| formula | symmetry | case | functional | remark | E_form [eV] |
|---|---|---|---|---|---|
| CaSc2Pd2 | P4/mbm | neutral H interstitial, 30-atom cell, from the pure elements | HSE06 | doubtful: it includes the strain energy of another functional's geometry | -0.62 |